r2SCAN gives an O atom (bonded to 1 In and 2 Ga; 2.79 Å from the defect) at an O vacancy holding two H (charge +2; as one H on metal and a hydroxyl; the missing O was bonded to 1 In, 1 Ga and 2 Zn; nearest metals Ga at 1.8 Å, In at 2.1 Å, Zn at 2.4 Å, Zn at 2.5 Å and In at 3.5 Å) in amorphous InGaZnO4 (cooled at 270 K/ps) (remark: such values missed their lab check; a learned potential made the glass) an electric quadrupole coupling constant C_Q of the O-17 nucleus of 5.51 MHz and an EFG asymmetry parameter η of 0.62.